DFT results

Q: What does HSE03 give for Ca3LaPd4 in P4/mmm?
A: The average DOS within approximately ±0.4 eV of the Fermi level is 0.329 states/eV per atom.

Task: estimate the WC result for the (010) surface of ZrGeO4 in P21/c (9.3 Å film).
Answer: computed Eg^dir 2.900 eV

Task: estimate the BEEF-vdW result for CrIn2Se4 in Imma.
Answer: average DOS within approximately ±0.4 eV of the Fermi level 0.308 states/eV per atom, spin polarisation of the electronic states near the Fermi level 1.60 % and largest single-site spin moment (m_max) 3.154 μ_B

Task: estimate the MACE-MPA-0 (machine-learned potential) result for Ti12C3ON2 in Cmm2 (remark: doubtful: the cell and its end members may not have kept one structure).
Answer: ΔE_mix vs. P42/mnm Ti6C2N and P42/mnm Ti6O2N -7.257 meV per atom

Q: What does vdW-DF give for TaWSSe3 in Cm?
A: The average DOS within approximately ±0.4 eV of the Fermi level is 0.370 states/eV per atom.

Q: What does r2SCAN give for HfTa2SiGe in Pmc2_1?
A: The bulk modulus B is 192 GPa.

In the lab, bulk Y2C (R-3m) shows a band gap of 0 eV (metallic, no gap).
Q: What does PBEsol give for Y2C (0 0 1) in Fd-3m (slab thickness = 10.2 Å)?
A: The computed bandgap energy is 0.0 eV.

Q: What does r2SCAN give for BaSr3Pd (1 1 0) in Cmc2_1 (slab thickness = 22.2 Å) (remark: doubtful: it includes the strain energy of another functional's geometry)?
A: The γ_surf is 0.5 J/m^2.

Task: estimate the r2SCAN+rVV10 result for Sb substituting for Ta (site 2 of 2) in Ta3CrSe8 in P-6m2 (1 in 9) (remark: not the ground state; doubtful).
Answer: M_tot per cell 11.6 μ_B

Q: What does PBEsol give for TaIr2 in P-1?
A: The computed bandgap energy is 0.0 eV.

Task: estimate the rev-vdW-DF2 result for the (010) surface of Ag2GeS3 in Cc (18.1 Å film).
Answer: E_vac − E_CBM 4.8 eV

Q: What does PET-OMat-S+D3(BJ) (machine-learned potential) give for Cs3Cl2Br (10-10) in P-3m1 (slab thickness = 12.8 Å)?
A: The γ_surf is 0.4 J/m^2.